Simulation summary

The reaction Hf(OtBu)4 → Hf(OtBu)3* + OtBu* (Hf(OtBu)4 = tetrakis(tert-butoxo)hafnium) on a-Ta₂O₅ slab with 4.7 surface OH per nm² (1.27 nm² cell, gas at 10 Pa) was studied in transition-state theory on HSE06-D3(BJ)//r2SCAN+rVV10 (remark: r2SCAN+rVV10 missed its lab check on sticking probabilities; crowded by its periodic images; one patch of a glass that a learned potential made; the slab has a lower form; with estimated vibrations), where its log10[k(250 °C)/s⁻¹] for the adsorbed precursor state reacting equals 3.5.